r2SCAN meta-GGA predicts that tetragonal Pb<sub>4</sub>SnSe<sub>3</sub>Te<sub>2</sub> (I4mm, #107) ((001) in-plane biaxial strain of +2%) has a cell volume per atom of 32.6 Å³ per atom.